{"compound": "bare Cu(111) slab", "system": "reaction HfCl4 → HfCl3* + Cl* at a full inhibitor layer of CF3C2H4SH (bound by CF3C2H4SH → C3H4SF3* + ½ H2; 6.1 per nm²), 1.48 nm² cell", "method": "optB88-vdW//r2SCAN+rVV10", "remark": "not checked against measurements; a higher saddle may lie on the way; a surface atom is drawn up, over an unknown barrier; an unconfirmed saddle", "ΔETS (vs. separated reactants) [eV]": 2.53, "reaction barrier from the adsorbed state [eV]": 3.02, "change in transition-state energy due to the inhibitor (inhibited − uninhibited, most favorable site on each) [eV]": 3.24}
{"compound": "amorphous HfO2 with 6.7 OH per nm²", "system": "reaction Si(nPr)Cl3 → Si(nPr)Cl2* + Cl* (Si(nPr)Cl3 = trichloro(propyl)silane), 1.19 nm² cell", "method": "HSE06-D3(BJ)//r2SCAN+rVV10", "remark": "r2SCAN+rVV10 missed its lab check on barriers; a lower path may exist; includes a rearrangement of the surface; one patch of a glass that a learned potential made; other bonds change too", "reaction barrier from the adsorbed state [eV]": 0.51}
{"compound": "amorphous MoO3 with 4.1 OH per nm² (a model of molybdenum's native oxide), carrying the product of O-H* + Mo(NtBu)2(NMe2)2 → O-Mo(NtBu)2(NMe2)* + HNMe2", "system": "reaction Mo(NtBu)2(NMe2)* + H2 → MoH(NtBu)(NHtBu)(NMe2)*, 1.46 nm² cell", "method": "r2SCAN+rVV10", "remark": "not checked against measurements; from a constrained structure, not a true saddle; one patch of a glass that a learned potential made", "reaction barrier from the adsorbed state [eV]": 1.22, "ΔETS (vs. separated reactants) [eV]": 1.12}
{"compound": "α-cristobalite SiO2(101) with 4.9 NH2 per nm²", "system": "reaction N-H* + Hf(MeCp)2Me(OMe) → N-Hf(MeCp)2Me* + MeOH (Hf(MeCp)2Me(OMe) = methoxo(methyl)bis(methylcyclopentadienyl)hafnium), 1.63 nm² cell", "method": "ωB97M-V//r2SCAN+rVV10", "remark": "r2SCAN+rVV10 missed its lab check on barriers; the slab has a lower form; the surface is metastable, as it has a lower form", "reaction barrier from the adsorbed state [eV]": 1.25, "ΔETS (vs. separated reactants) [eV]": 0.19}
{"compound": "bare W(110) slab", "system": "Mo(CO)6 adsorbed on a full inhibitor layer of (dimethylamino)dimethyl(octyl)silane (bound by SiMe2(nOct)(NMe2) → SiC11H26N* + CH3*; 1.3 per nm²), 1.48 nm² cell", "method": "r2SCAN+rVV10", "remark": "not checked against measurements; it binds more strongly between the inhibitors", "ΔE_ads for the molecularly adsorbed state (negative = stable) [eV]": -0.67}
{"compound": "hydroxylated rutile SnO2(110), with 4.7 terminal OH and 4.7 bridging OH per nm²", "system": "reaction O-H* + MoO2Cl2 → O-MoOCl2(OH)*, 1.29 nm² cell, gas at 10 Pa", "method": "transition-state theory on HSE06-D3(BJ)//r2SCAN+rVV10", "remark": "r2SCAN+rVV10 missed its lab check on sticking probabilities; a lower path may exist; other bonds change too; sensitive to the slab's thickness; the product can fall back, so it assumes a further step that takes 1 s; the product is barely a minimum; with estimated vibrations", "log10 of net reaction events per site per second at 150 °C, disregarding competing reactions": -1.2, "log10 of net reaction events per site per second at 250 °C, disregarding competing reactions": -3.5, "log10 of net reaction events per site per second at 350 °C, disregarding competing reactions": -5.1, "log10 of net reaction events per site per second at 450 °C, disregarding competing reactions": -6.2}
{"compound": "TiN(111) capped by 1 ML O in the next-layer N positions, with one in three O bearing H", "system": "reaction Mo(C6H6)2 → Mo(C6H6)* + C6H6, 0.93 nm² cell", "method": "r2SCAN+rVV10", "remark": "this method missed its lab check on barriers; a lower path may exist; a structure isn't fully relaxed", "reaction barrier from the adsorbed state [eV]": 1.78, "ΔETS (vs. separated reactants) [eV]": 0.76}
{"compound": "bare Ir(111) slab", "system": "MoO2Cl2 adsorbed on a full inhibitor layer of butanethiol (bound by BuSH → C4H9S* + ½ H2; 5.7 per nm²), 1.59 nm² cell", "method": "transition-state theory on r2SCAN+rVV10", "remark": "not checked against measurements; with estimated vibrations", "Arrhenius activation energy for molecular desorption (400 °C) [eV]": 0.50, "log10 of the attempt frequency for molecular desorption in s⁻¹ at 400 °C": 16.4, "log10 k_des (k_des in s⁻¹) for desorption of the intact molecule at 250 °C": 11.6, "log10 k_des (k_des in s⁻¹) for desorption of the intact molecule at 400 °C": 12.7}
{"compound": "bare Ru(0001) slab", "system": "reaction [C7H5O2]* + Ru(tmm)(CO)3 → [C7H5O2]Ru(tmm)(CO)2* + CO (Ru(tmm)(CO)3 = tricarbonyl(trimethylenemethane)ruthenium) at a full inhibitor layer of benzoic acid (bound by PhCOOH → C7H5O2* + ½ H2; 1.9 per nm²), 1.57 nm² cell", "method": "rev-vdW-DF2//r2SCAN+rVV10", "remark": "not checked against measurements; an unconfirmed saddle", "ΔETS (vs. separated reactants) [eV]": 1.32, "reaction barrier from the adsorbed state [eV]": 1.86}
{"compound": "non-crystalline Si3N4 with 4.3 surface NH2 and 4.3 surface NH per square nanometer", "system": "reaction [C6H5O]* + HfCl4 → Cl* + [C6H5O]HfCl3 at a full inhibitor layer of phenol (bound by phenol → C6H5O* + H*; 1.7 per nm²), 1.16 nm² cell, gas at 10 Pa", "method": "transition-state theory on HSE06-D3(BJ)//r2SCAN+rVV10", "remark": "not checked against measurements; its edge-sharing tetrahedra may be unusually reactive; one patch of a glass that a learned potential made; the slab has a lower form; with estimated vibrations", "log10 of net reaction events per site per second at 150 °C, disregarding competing reactions": -12.6, "log10 of net reaction events per site per second at 250 °C, disregarding competing reactions": -7.7, "log10 of net reaction events per site per second at 350 °C, disregarding competing reactions": -4.3}
{"compound": "bare cubic TaN(100), distorted", "system": "reaction aniline → C6H6N* + H* (by C-H scission, on the surface's metal atoms), 1.54 nm² cell", "method": "rev-vdW-DF2//r2SCAN+rVV10", "remark": "not checked against measurements; a structure isn't fully relaxed; its electronic state is in doubt; the ideal slab's distortion is peculiar to this cell", "energy change from isolated reactants to adsorbed products, surface annealed [eV]": -2.14}
{"compound": "Cu2O(100) surface bearing 5.6 bridging OH groups per nm², representing the native oxide of copper", "system": "H2O adsorbed on a full inhibitor layer of ethanol (bound by EtOH + OH* → C2H5O* + H2O; 5.6 per nm²), 1.43 nm² cell, gas at 10 Pa", "method": "transition-state theory on HSE06-D3(BJ)//r2SCAN+rVV10", "remark": "r2SCAN+rVV10 missed its lab check on layers' densities and losses", "log10 of the equilibrium fractional coverage of the molecular (non-dissociated) precursor state at 250 °C, ignoring its reactions": -10.7}
{"compound": "bare Pt(111) slab", "system": "reaction [C4H9O3P]H* + Hf(NMe2)4 → [C4H9O3P]Hf(NMe2)3* + HNMe2 (Hf(NMe2)4 = tetrakis(dimethylamido)hafnium) at a full inhibitor layer of butylphosphonic acid (bound by BuPO3H2 → PC4H10O3* + ½ H2; 4.8 per nm²), 1.67 nm² cell, gas at 10 Pa", "method": "transition-state theory on rev-vdW-DF2//r2SCAN+rVV10", "remark": "not checked against measurements; a chelated product may be lower; an upper limit; with estimated vibrations", "log10 of net reaction events per site per second at 150 °C, disregarding competing reactions": 4.1, "log10 of net reaction events per site per second at 250 °C, disregarding competing reactions": 4.1, "log10 of net reaction events per site per second at 350 °C, disregarding competing reactions": 4.0}
{"compound": "Si0.5Ge0.5(100) with OH on each dimer's Si and H on its Ge, on alternate sides of the row", "system": "tricarbonyl(trimethylenemethane)ruthenium adsorbed, 1.22 nm² cell", "method": "r2SCAN+rVV10", "remark": "one random arrangement of the alloy", "shortest oxygen–hydrogen distance, from the molecule to the surface [Å]": 2.14}
{"compound": "amorphous WO3 with 4.1 OH per nm² (a model of tungsten's native oxide), carrying the product of O-H* + Mo(cht)(CO)3 → O-Mo(CO)3(cht·H)*", "system": "reaction Mo(CO)3(cht·H)* + H2 → MoH(CO)3* + cht·H2, 1.46 nm² cell", "method": "r2SCAN+rVV10", "remark": "not checked against measurements; one patch of a glass that a learned potential made; other bonds change too; the precursor's own reaction is doubtful", "ΔE, separated reactants → adsorbed products [eV]": -0.32, "energy of the separated products relative to the separated reactants [eV]": 0.66, "product desorption energy [eV]": 0.98}
{"compound": "2×1 reconstruction of Si(100) with one NH2 and one H coadsorbed on each dimer and NH2 at the same end of every dimer in a row", "system": "reaction [C4H9S]* + Ru(EtCp)2 → EtCp* + [C4H9S]Ru(EtCp) (Ru(EtCp)2 = bis(ethylcyclopentadienyl)ruthenium) at a full inhibitor layer of butanethiol (bound by BuSH + NH2* → C4H9S* + NH3; 3.4 per nm²), less one molecule per cell,, 1.18 nm² cell, gas at 10 Pa", "method": "transition-state theory on HSE06-D3(BJ)//r2SCAN+rVV10", "remark": "not checked against measurements; a higher saddle may lie on the way; crowded by its periodic images; from a constrained structure, not a true saddle; with estimated vibrations", "log10 of the surface reaction rate constant relative to the adsorbed state, k in s⁻¹, T = 250 °C": -27.6}
{"compound": "bare Mo(110) slab", "system": "Mo(CO)6 adsorbed on a full inhibitor layer of iodoethane (bound by EtI → C2H5* + I*; 2.6 per nm²), less one molecule per cell,, 1.54 nm² cell", "method": "r2SCAN+rVV10", "remark": "it binds more strongly between the inhibitors", "shortest oxygen–molybdenum distance, from the molecule to the surface [Å]": 2.22, "net charge of the adsorbed molecule by Bader charge analysis [e]": -0.22}